We ran PBEsol ΔSCF on r²SCAN+rVV10 geometries on a C atom (in C3H7ClSi; bonded to 2 H and 2 C) of the adsorbed product of the step O-H* + O-Si(nPr)Cl2* → (O)2Si(nPr)Cl* + HCl (earlier: Si(nPr)Cl3 binds at O-H and loses Cl as HCl) on SiO₂ (amorphous, 4.1 surface OH per nm²) (at a coverage of 0.69/nm²) (remark: its lab check passed, but had no case like this; one small patch, and a learned potential made the glass; the surface is metastable, as it has a lower form; the product may have lower forms) and found that its C 1s BE (vs. E_vac of the adsorbate-free surface, one-point calibration to experiment) is 290.49 eV.
When an O atom (neighbours Ga at 1.84 Å (which has 4 O), In at 2.11 Å (5 O), In at 2.12 Å (4 O); 2.98 Å from the defect) at an O vacancy (charge +2; the missing O was bonded to 2 In and 2 Zn; nearest metals Zn at 2.3 Å, In at 2.5 Å, Zn at 3.1 Å, Ga at 3.3 Å and In at 3.3 Å) in low-density amorphous InGaZnO₄ (5.24 g/cm³) (broadened by 1 eV, energy scale aligned to the experimental peak of ZnO) is calculated with LAK with a full core hole on r²SCAN geometries (remark: not checked against measurements; a learned potential made the glass), the O K-edge σ_abs at peak 1 of 3 is 0.79 Mb, the σ_peak (O K-edge, 2nd of 3 peaks) is 1.14 Mb and the O K-edge XANES intensity at the top of peak 3 of 3 (as a cross section) is 0.43 Mb.